Task: estimate the PBE result for Sr2Yb7As6 [R-3, #148].
Answer: volume 27 Å³/atom

Q: What does r²SCAN give for TcP2O7 [Pa-3]?
A: The volume is 14 Å³/atom.